Simulation summary

interstitial hydrogen in an amorphous HfO₂ stack between TiN(111) electrodes, enriched by 5.2 O per nm² (interface 1, 8.9 Å from the electrode's outermost plane, within the amorphous HfO₂, 8.6×10¹³ per cm²) was studied in r²SCAN (remark: one site in one model; the defect moves or rebonds away from this site), where its charge state q(E_F = E_F,electrode) equals 0.00 e, its change in the electrode's Bader electron count caused by the defect equals 0.07, its Bader charge of the H atom equals -0.59 e and its d(H–Hf), shortest bond of the H atom equals 1.95 angstrom.